DFT results

According to Boltzmann equation in r2SCAN, with Te's mass set to 55.5, Cu3SbTe4 in I-42m, No. 121 (temperature: 300, mass of: Te, mass: 55.5) has a mean width of the phonons, as a share of their frequency, at 300 K by the Boltzmann equation in r2SCAN, with one element's mass changed of 2.77 %, a share of the lattice thermal conductivity that is tunnelling between modes at 300 K by the Boltzmann equation in r2SCAN, with one element's mass changed of 1.73 %, a share of the heat-carrying phonons' scattering that is by four-phonon collisions at 300 K by the Boltzmann equation in r2SCAN, with one element's mass changed of 17.6 % and a free path beyond which half of the heat is carried at 300 K by the Boltzmann equation in r2SCAN, with one element's mass changed of 131.5 nm.
According to Boltzmann equation in r2SCAN+rVV10, with Hg's mass set to 112.4, stannite Cu2HgGeTe4 in I-42m (temperature: 300, mass of: Hg, mass: 112.4) has a mean width of the phonons, as a share of their frequency, at 300 K by the Boltzmann equation in r2SCAN, with one element's mass changed of 2.05 %, a share of the lattice thermal conductivity that is tunnelling between modes at 300 K by the Boltzmann equation in r2SCAN, with one element's mass changed of 2.53 %, a share of the heat-carrying phonons' scattering that is by four-phonon collisions at 300 K by the Boltzmann equation in r2SCAN, with one element's mass changed of 22.8 % and a free path beyond which half of the heat is carried at 300 K by the Boltzmann equation in r2SCAN, with one element's mass changed of 80.9 nm.
At the Boltzmann equation in r2SCAN, with Ag's mass set to 197 level, GdAgTe2 in P-421m (temperature: 300, mass of: Ag, mass: 197.0) shows a mean width of the phonons, as a share of their frequency, at 300 K by the Boltzmann equation in r2SCAN, with one element's mass changed of 6.06 %, a share of the lattice thermal conductivity that is tunnelling between modes at 300 K by the Boltzmann equation in r2SCAN, with one element's mass changed of 17.89 %, a share of the heat-carrying phonons' scattering that is by four-phonon collisions at 300 K by the Boltzmann equation in r2SCAN, with one element's mass changed of 13.2 % and a free path beyond which half of the heat is carried at 300 K by the Boltzmann equation in r2SCAN, with one element's mass changed of 18.5 nm.
According to Boltzmann equation in r2SCAN, with Pb's mass set to 118.7, PbBe2GeSb4 in I-4, No. 82 (temperature: 300, mass of: Pb, mass: 118.7) has a mean width of the phonons, as a share of their frequency, at 300 K by the Boltzmann equation in r2SCAN, with one element's mass changed of 0.59 %, a share of the lattice thermal conductivity that is tunnelling between modes at 300 K by the Boltzmann equation in r2SCAN, with one element's mass changed of 0.23 %, a share of the heat-carrying phonons' scattering that is by four-phonon collisions at 300 K by the Boltzmann equation in r2SCAN, with one element's mass changed of 8.1 % and a free path beyond which half of the heat is carried at 300 K by the Boltzmann equation in r2SCAN, with one element's mass changed of 396.2 nm.
According to Boltzmann equation in r2SCAN+rVV10, with Hg's mass set to 24.3, Hg2MgTe3 in Cc, No. 9 (temperature: 300, mass of: Hg, mass: 24.3) has a mean width of the phonons, as a share of their frequency, at 300 K by the Boltzmann equation in r2SCAN, with one element's mass changed of 9.46 %.
At the Boltzmann equation in r2SCAN, with Pt's mass set to 59 level, CoPtF6 in R-3 (temperature: 300, mass of: Pt, mass: 59.0) shows a mean width of the phonons, as a share of their frequency, at 300 K by the Boltzmann equation in r2SCAN, with one element's mass changed of 2.40 %, a share of the lattice thermal conductivity that is tunnelling between modes at 300 K by the Boltzmann equation in r2SCAN, with one element's mass changed of 4.00 %, a share of the heat-carrying phonons' scattering that is by four-phonon collisions at 300 K by the Boltzmann equation in r2SCAN, with one element's mass changed of 9.0 % and a free path beyond which half of the heat is carried at 300 K by the Boltzmann equation in r2SCAN, with one element's mass changed of 28.8 nm.
At the Boltzmann equation in r2SCAN+rVV10, with Li's mass set to 35.5 level, LiCl in P63mc, No. 186 (temperature: 300, mass of: Li, mass: 35.5) shows a mean width of the phonons, as a share of their frequency, at 300 K by the Boltzmann equation in r2SCAN, with one element's mass changed of 2.65 %.
At the Boltzmann equation in r2SCAN, with Ba's mass set to 34 level, BaY2NiO5 in Immm (temperature: 300, mass of: Ba, mass: 34.0) shows a mean width of the phonons, as a share of their frequency, at 300 K by the Boltzmann equation in r2SCAN, with one element's mass changed of 4.31 %, a share of the lattice thermal conductivity that is tunnelling between modes at 300 K by the Boltzmann equation in r2SCAN, with one element's mass changed of 14.12 %, a share of the heat-carrying phonons' scattering that is by four-phonon collisions at 300 K by the Boltzmann equation in r2SCAN, with one element's mass changed of 11.4 % and a free path beyond which half of the heat is carried at 300 K by the Boltzmann equation in r2SCAN, with one element's mass changed of 12.1 nm.
According to Boltzmann equation in r2SCAN, with Ca's mass set to 24.3, CaRuO4 in P2/c (temperature: 300, grain: 50, mass of: Ca, mass: 24.3) has a mean width of the phonons, as a share of their frequency, at 300 K by the Boltzmann equation in r2SCAN, with one element's mass changed of 2.41 %, a share of the lattice thermal conductivity that is tunnelling between modes at 300 K by the Boltzmann equation in r2SCAN, with one element's mass changed of 8.69 %, a share of the heat-carrying phonons' scattering that is by four-phonon collisions at 300 K by the Boltzmann equation in r2SCAN, with one element's mass changed of 5.1 % and a free path beyond which half of the heat is carried at 300 K by the Boltzmann equation in r2SCAN, with one element's mass changed of 13.0 nm.
At the Boltzmann equation in r2SCAN, with In's mass set to 300 level, Mg2InN in P63/mmc (temperature: 300, mass of: In, mass: 300.0) shows a mean width of the phonons, as a share of their frequency, at 300 K by the Boltzmann equation in r2SCAN, with one element's mass changed of 3.96 %, a share of the lattice thermal conductivity that is tunnelling between modes at 300 K by the Boltzmann equation in r2SCAN, with one element's mass changed of 0.72 %, a share of the heat-carrying phonons' scattering that is by four-phonon collisions at 300 K by the Boltzmann equation in r2SCAN, with one element's mass changed of 11.9 % and a free path beyond which half of the heat is carried at 300 K by the Boltzmann equation in r2SCAN, with one element's mass changed of 12.4 nm.
According to Boltzmann equation in r2SCAN, with Hg's mass set to 112.4, ZnHg4Se5 in R3m, No. 160 (temperature: 300, mass of: Hg, mass: 112.4) has a mean width of the phonons, as a share of their frequency, at 300 K by the Boltzmann equation in r2SCAN, with one element's mass changed of 17.02 %.
At the Boltzmann equation in r2SCAN, with Mn's mass set to 300 level, CrMn2SbO6 in R3, No. 146 (temperature: 300, mass of: Mn, mass: 300.0) shows a mean width of the phonons, as a share of their frequency, at 300 K by the Boltzmann equation in r2SCAN, with one element's mass changed of 1.46 %, a share of the lattice thermal conductivity that is tunnelling between modes at 300 K by the Boltzmann equation in r2SCAN, with one element's mass changed of 2.39 %, a share of the heat-carrying phonons' scattering that is by four-phonon collisions at 300 K by the Boltzmann equation in r2SCAN, with one element's mass changed of 13.4 % and a free path beyond which half of the heat is carried at 300 K by the Boltzmann equation in r2SCAN, with one element's mass changed of 112.8 nm.
At the Boltzmann equation in r2SCAN, with Al's mass set to 45 level, AlGdO3 perovskite (temperature: 300, grain: 20, mass of: Al, mass: 45.0) shows a mean width of the phonons, as a share of their frequency, at 300 K by the Boltzmann equation in r2SCAN, with one element's mass changed of 1.93 %, a share of the lattice thermal conductivity that is tunnelling between modes at 300 K by the Boltzmann equation in r2SCAN, with one element's mass changed of 5.47 %, a share of the heat-carrying phonons' scattering that is by four-phonon collisions at 300 K by the Boltzmann equation in r2SCAN, with one element's mass changed of 5.1 % and a free path beyond which half of the heat is carried at 300 K by the Boltzmann equation in r2SCAN, with one element's mass changed of 87.3 nm.
At the Boltzmann equation in r2SCAN, with S's mass set to 79 level, Cr2Ba3S6 in R-3c, No. 167 (temperature: 300, mass of: S, mass: 79.0) shows a mean width of the phonons, as a share of their frequency, at 300 K by the Boltzmann equation in r2SCAN, with one element's mass changed of 1.88 %, a share of the lattice thermal conductivity that is tunnelling between modes at 300 K by the Boltzmann equation in r2SCAN, with one element's mass changed of 12.64 %, a share of the heat-carrying phonons' scattering that is by four-phonon collisions at 300 K by the Boltzmann equation in r2SCAN, with one element's mass changed of 4.6 % and a free path beyond which half of the heat is carried at 300 K by the Boltzmann equation in r2SCAN, with one element's mass changed of 23.3 nm.
At the Boltzmann equation in r2SCAN, with Hg's mass set to 112.4 level, CdHg2Se3 in Imm2, No. 44 (temperature: 300, grain: 20, mass of: Hg, mass: 112.4) shows a mean width of the phonons, as a share of their frequency, at 300 K by the Boltzmann equation in r2SCAN, with one element's mass changed of 9.72 %.
At the Boltzmann equation in r2SCAN, with Gd's mass set to 40.1 level, GdCa4Se5 in I4/m, No. 87 (temperature: 300, mass of: Gd, mass: 40.1) shows a mean width of the phonons, as a share of their frequency, at 300 K by the Boltzmann equation in r2SCAN, with one element's mass changed of 0.63 %, a share of the lattice thermal conductivity that is tunnelling between modes at 300 K by the Boltzmann equation in r2SCAN, with one element's mass changed of 1.59 %, a share of the heat-carrying phonons' scattering that is by four-phonon collisions at 300 K by the Boltzmann equation in r2SCAN, with one element's mass changed of 10.6 % and a free path beyond which half of the heat is carried at 300 K by the Boltzmann equation in r2SCAN, with one element's mass changed of 43.5 nm.